First-principles data

| Formula | Symmetry | Functional | Bulk modulus B$_{0}$ [GPa] |
|---|---|---|---|
| Ba2ErCu4O8 | Cmmm | r²SCAN | 119 |